First-principles data

crystal & symmetry & system & functional & remark & result & expt. \\
\hline
Ta2V2CN & P3m1 & - & DFT-PBEsol & - & phonon-limited resistivity at 300 K 22.1 μΩ cm & - \\
CdCu$_2$SiSe$_4$ & I$\bar{4}$2m, no. 121 & - & DFT (LDA) & - & hole mass (harmonic mean over directions) 0.157 m_e; shear modulus (Hill average) 27.71 GPa; Young's modulus (Hill average) 74.02 GPa; elastic constant C11 99.87 GPa; elastic constant C12 65.97 GPa & - \\
GaAl$_2$P$_3$ & I$\bar{4}$m2, no. 119 & - & PBEsol on HSE06 bands with spin–orbit coupling & - & electron mobility at 300 K (mean over directions) 438.9 cm²/(V s); electron mobility at 300 K (in the basal plane) 413.1 cm²/(V s); electron mobility at 300 K (along c) 490.7 cm²/(V s); hole mobility at 300 K (mean over directions) 139.4 cm²/(V s); hole mobility at 300 K (in the basal plane) 140.0 cm²/(V s); hole mobility at 300 K (along c) 138.3 cm²/(V s) & - \\
Li$_6$YLuAs$_4$ & C2/m, no. 12 & - & WC & - & volume 17.0 Å³/atom & - \\
Hf$_2$TiN$_2$ & R$\bar{3}$m, no. 166 & +3.38% shear strain between [0001] and [1-100] & DFT-PBEsol & - & lowest optical phonon at the zone centre (negative if imaginary) 70.76 cm⁻¹ & - \\
CaCo$_2$Si$_2$ & I4/mmm, no. 139 & on the lattice of CaAg2Si2 & TM & - & net magnetic moment 0.20 μB/atom & - \\
Ag$_8$Al & I4/mmm, no. 139 & -3% biaxial strain in the (110) plane & rev-vdW-DF2 & - & density of states within about 0.2 eV of the Fermi level 0.275 states/eV per atom & - \\
Na2BiOF5 & I4mm & - & DFT-r2SCAN & - & mean electron effective mass 0.83 m_e & - \\
Y$_2$RhSi$_2$ & P4/mbm, no. 127 & - & DFT-HSE06 & - & formation energy -1.07 eV/atom & - \\
CuAgHgGeSe3Te & P1 & - & DFT-r2SCAN & - & density of states within about 0.4 eV of the Fermi level 0.129 states/eV per atom; highest zone-centre vibration of the computed cell 253.0 cm⁻¹; energy of mixing from Ag2HgGeSe3Te and Cu2HgGeSe3Te in the Cm structure -0.443 meV/atom & - \\
ZrPd$_2$Cd & Fm$\bar{3}$m, no. 225 & - & MS2 & - & formation energy -0.61 eV/atom & - \\
Hf$_4$PtCo & P4/mmm, no. 123 & - & MACE-MPA-0 (machine-learned potential) & without LO-TO splitting & highest zone-center phonon frequency 164 cm-1 & - \\
HfPt$_2$Ge$_3$ & Pm, no. 6 & - & DFT-r2SCAN & - & lattice constant b 4.030 Å; density 11.36 g/cm³; mean distance to the nearest neighbour 2.497 Å; β of the conventional cell 91.17 ° & - \\
Al$_2$GeS & I$\bar{4}$2d, no. 122 & - & DFT (LDA) & - & formation energy -0.49 eV/atom & - \\
Sn$_2$Cd$_2$STe$_2$Se & Pm, no. 6 & - & rVV10 & without LO-TO splitting & highest zone-center phonon frequency 160 cm-1 & - \\
W$_2$CuAl & Pmmm, no. 47 & - & EAM (force field) & - & lowest optical phonon at the zone centre (negative if imaginary) -58.71 cm⁻¹ & - \\
Nb$_3$C$_2$ & P4/mbm, no. 127 & - & DFT-r2SCAN & - & lowest optical phonon at the zone centre (negative if imaginary) 105.2 cm⁻¹ & - \\
BAl2P2As & I-4m2 & - & DFT-r2SCAN & - & density 3.087 g/cm³; mean distance to the nearest neighbour 2.236 Å; lattice constant a 3.656 Å; lattice constant c 16.23 Å; mean distance from the B site to its 4 nearest neighbours 2.121 Å & - \\
CaAgSeBr & R$\bar{3}$m, no. 166 & - & SevenNet-0+D3(BJ) (machine-learned potential) & without LO-TO splitting & highest zone-center phonon frequency 215 cm-1 & - \\
HfO2 & P42/nmc & +3% biaxial strain in the (110) plane & DFT-PBEsol & without LO-TO splitting & highest zone-center phonon frequency 649 cm-1 & unstrained HfO2 (monoclinic, P21/c): highest zone-centre phonon 774 cm⁻¹ (highest Raman-active mode, Raman spectroscopy) \\
ZnTe & P6$_4$22, no. 181 & +2.4% biaxial strain in the (11-20) plane, other dimensions held & DFT (LDA) & - & calculated smallest direct gap 0.344 eV & unstrained ZnTe (F-43m): band gap 2.26 eV (298 K) \\
AlAsSe$_3$ & C2/m, no. 12 & - & SCAN0 & - & calculated smallest direct gap 2.265 eV & - \\
LiAgIn2Se3Te & P1 & - & PET-MAD-S 1.6 (machine-learned potential) & - & volume 28.6 Å³/atom & - \\
CsRbIn$_2$I$_6$ & Cm, no. 8 & - & DFT-r2SCAN & - & formation energy -1.24 eV/atom & - \\